Simulation summary

1. RbAuTe [P63/mmc], (11-20) surface, 7.0 Å film: HSE12s (remark: doubtful: it includes the strain energy of another functional's geometry) surface energy 0.16 J/m2
2. Hf3PtAl3Ge2 [P-62m, #189], (10-10) surface plane, 17.6 Å thick layer: r²SCAN+SOC (remark: doubtful: it includes the strain energy of another functional's geometry) surface energy 1.35 J/m2
3. Zr4NbN4 [I4/m, #87], (100) surface plane, 3.5 Å thick layer: r²SCAN+D3(BJ)+SOC (remark: doubtful: it includes the strain energy of another functional's geometry) surface energy 2.50 J/m2
4. FePt3 [P63/mmc, #194], (10-10) surface plane, 9.5 Å thick layer: MEAM (force field) surface energy 1.99 J/m2